With DFT (r2SCAN), we obtain for In8PtCa2 (P4/mmm) a plasma frequency of 5.11 eV, a rms Fermi velocity of 8.33 ×10⁵ m/s, a resistivity times mean free path of 16.7 ×10⁻¹⁶ Ω m², a lowest plasma frequency of 4.32 eV, a highest plasma frequency of 5.46 eV and a resistivity times mean free path along best axis of 15.2 ×10⁻¹⁶ Ω m².